Q: What does MEAM (force field) give for Fe2Pt3 (Fdd2)?
A: The B_0 is 233 GPa.

Task: estimate the DFT-PBEsol result for VWAsP (Pmn21).
Answer: B_0 192 GPa